Simulation summary

Sc-Mn-Ga compound ScMn2Ga4 (space group No. 139); PBEsol+DMFT; max. long-lived d moment (PM state) 1.998 μB; highest instantaneous on-site magnetic moment of the d electrons 2.690 μB